DFT results

According to r2SCAN on HSE06 geometries, the (Ba_Hf–Vac_O) defect complex in monoclinic hafnium(IV) oxide (charge -1, spin 1/2, on the O site with 3 Hf at a mean 2.08 Å, about C1 symmetry, nucleus: Hf with 6 O at 1.99 to 2.24 Å, 3.59 Å from the atom with the most spin) (remark: hardly checked against measurements for such a metal; the orbital term is left out, and may be large; the isotropic part lacks core polarization) has a Hf-177 isotropic HFCC of 128 MHz and a ¹⁷⁷Hf dipolar HFC A_dip (A∥ = A_iso + 2A_dip) of 11.2 MHz.
At the r2SCAN on HSE06 geometries level, Rh_Hf in hafnium zirconate (Pc, no. 7) (polar orthorhombic phase, Hf and Zr in alternate (001) planes, charge +1, spin 1, about C1 symmetry, nucleus: Hf with 7 O at 2.02 to 2.40 Å, 3.43 Å from the atom with the most spin) (remark: hardly checked against measurements for such a metal; the isotropic part lacks core polarization) shows a Hf-177 isotropic HFCC of 3.39 MHz and a ¹⁷⁷Hf dipolar HFC A_dip (A∥ = A_iso + 2A_dip) of 0.59 MHz.
At the PBEsol on HSE06 geometries level, the (P_Si–Ti_Hf) defect complex in hafnium(IV) silicate (I4₁/amd, no. 141) (charge -1, spin 1, about Cs symmetry, nucleus: Hf with 8 O at 2.12 to 2.31 Å, 3.6 Å from the atom with the most spin) (remark: hardly checked against measurements for such a metal; the isotropic part lacks core polarization) shows a Hf-177 isotropic HFCC of 1.90 MHz and a ¹⁷⁷Hf dipolar HFC A_dip (A∥ = A_iso + 2A_dip) of 0.16 MHz.
According to PBEsol on HSE06 geometries, Hf on Mg's site in MgO (Fm-3m) (charge 0, spin 1, about C2h symmetry, nucleus: Hf with 6 O at 2.19 to 2.22 Å, part of the defect and with the most spin) (remark: hardly checked against measurements for such a metal; another electronic state than HSE06's; not a gapped ground state in this method; the orbital term is left out, and may be large; the isotropic part lacks core polarization) has a Hf-177 isotropic HFCC of 50.0 MHz and a ¹⁷⁷Hf dipolar HFC A_dip (A∥ = A_iso + 2A_dip) of 4.83 MHz.